{"compound": "InSbGeS4", "space_group": "R3m", "method": "rVV10", "theoretical bandgap [eV]": 0.85}
{"compound": "ordered Rb2S0.5Se0.5", "space_group": "P4/mmm", "method": "DD-PBE0", "theoretical bandgap [eV]": 3.97}
{"compound": "TaPt", "space_group": "Pmma", "method": "HISS", "theoretical bandgap [eV]": 0.00, "measured": "TaPt (phase not stated): band gap = 0 eV (a metal, no gap)"}
{"compound": "NaIO3", "space_group": "Pmn21", "method": "evGW0@r2SCAN", "theoretical bandgap [eV]": 3.82}